## rhombohedral Zr4SnS8 (R-3m)
rev-vdW-DF2 results
density of states N(E) averaged over approximately EF ± 0.4 eV: 0.396 states/eV per atom

## monoclinic Mg5BeS3Te3 (Cm)
r2SCAN results
mean atomic volume: 25.8 Å^3/atom

## tetragonal LaPtAs (I41md), (110) facet, slab thickness = 8.9 Å
r2SCAN results
electron affinity (EA): 3.56 eV

## B2 cobalt aluminide (Pm-3m)
r2SCAN+SOC results
density of states N(E) averaged over approximately EF ± 0.4 eV: 0.443 states/eV per atom